Q: What does DFT (r2SCAN) give for NiPt2B (Pnma)?
A: The principal component of the electric field gradient at the nickel site is 1.52 ×10²¹ V/m², the asymmetry parameter of the electric field gradient at Ni is 0.18, the absolute value of the nuclear quadrupole coupling constant of nickel is 5.94 MHz, the highest Ni NQR frequency is 2.98 MHz, the principal component of the electric field gradient at the platinum site is -8.04 ×10²¹ V/m² and the asymmetry parameter of the electric field gradient at Pt is 0.62.

Q: What does DFT (r2SCAN) give for Sr2NiAuIn4 (Amm2)?
A: The principal component of the electric field gradient at the gold site is 9.10 ×10²¹ V/m² and the asymmetry parameter of the electric field gradient at Au is 0.61.

Q: What does DFT (r2SCAN) give for MoRh6Pt2 (C2/m)?
A: The principal component of the electric field gradient at the platinum site is -2.22 ×10²¹ V/m² and the asymmetry parameter of the electric field gradient at Pt is 0.14.

Q: What does DFT (r2SCAN) give for Mg3RhIr2In3 (P-62m)?
A: The principal component of the electric field gradient at the iridium site is -1.02 ×10²¹ V/m² and the asymmetry parameter of the electric field gradient at Ir is 0.00.

Q: What does DFT (r2SCAN) give for Sc2IrAl3 (R-3m)?
A: The principal component of the electric field gradient at the iridium site is 5.16 ×10²¹ V/m² and the asymmetry parameter of the electric field gradient at Ir is 0.00.

Q: What does DFT (r2SCAN) give for Mg2PtZn6 (P-3m1)?
A: The principal component of the electric field gradient at the platinum site is -13.3 ×10²¹ V/m² and the asymmetry parameter of the electric field gradient at Pt is 0.00.

Task: estimate the DFT (r2SCAN) result for LiPuIr (P4/nmm).
Answer: principal component of the electric field gradient at the iridium site -25.2 ×10²¹ V/m², asymmetry parameter of the electric field gradient at Ir 0.09, absolute value of the nuclear quadrupole coupling constant of iridium 498 MHz and highest Ir NQR frequency 249 MHz

Q: What does DFT (r2SCAN) give for Ba4Au3Si20 (Pm-3n)?
A: The principal component of the electric field gradient at the gold site is -1.71 ×10²¹ V/m², the asymmetry parameter of the electric field gradient at Au is 0.00, the absolute value of the nuclear quadrupole coupling constant of gold is 22.6 MHz and the highest Au NQR frequency is 11.3 MHz.

Q: What does DFT (r2SCAN) give for Ba3BiRuIrO9 (Cc)?
A: The principal component of the electric field gradient at the iridium site is 39.5 ×10²¹ V/m², the asymmetry parameter of the electric field gradient at Ir is 0.22, the absolute value of the nuclear quadrupole coupling constant of iridium is 779 MHz and the highest Ir NQR frequency is 393 MHz.

Q: What does DFT (r2SCAN) give for Cu5AuGa2 (I4/mmm)?
A: The principal component of the electric field gradient at the gold site is -10.7 ×10²¹ V/m², the asymmetry parameter of the electric field gradient at Au is 0.00, the absolute value of the nuclear quadrupole coupling constant of gold is 142 MHz and the highest Au NQR frequency is 70.8 MHz.

Task: estimate the DFT (r2SCAN) result for Nb12PtAl3 (Pmmm).
Answer: principal component of the electric field gradient at the platinum site -1.82 ×10²¹ V/m² and asymmetry parameter of the electric field gradient at Pt 0.80

Task: estimate the DFT (r2SCAN) result for Ti3IrC (Imma).
Answer: principal component of the electric field gradient at the iridium site -10.8 ×10²¹ V/m², asymmetry parameter of the electric field gradient at Ir 0.21, absolute value of the nuclear quadrupole coupling constant of iridium 213 MHz and highest Ir NQR frequency 107 MHz

Task: estimate the DFT (r2SCAN) result for Zr3Ni2AuAl3 (P-62m).
Answer: principal component of the electric field gradient at the gold site -11.3 ×10²¹ V/m², asymmetry parameter of the electric field gradient at Au 0.00, absolute value of the nuclear quadrupole coupling constant of gold 149 MHz and highest Au NQR frequency 74.6 MHz

Task: estimate the DFT (r2SCAN) result for Sr2IrSi2 (C2/m).
Answer: principal component of the electric field gradient at the iridium site -9.20 ×10²¹ V/m², asymmetry parameter of the electric field gradient at Ir 0.86, absolute value of the nuclear quadrupole coupling constant of iridium 182 MHz and highest Ir NQR frequency 101 MHz

Task: estimate the DFT (r2SCAN) result for Pt2CuSn (P4/mmm).
Answer: principal component of the electric field gradient at the platinum site -16.1 ×10²¹ V/m² and asymmetry parameter of the electric field gradient at Pt 0.75

Q: What does DFT (r2SCAN) give for Sr6PtAu3 (P2_1/c)?
A: The principal component of the electric field gradient at the platinum site is 4.17 ×10²¹ V/m² and the asymmetry parameter of the electric field gradient at Pt is 0.65.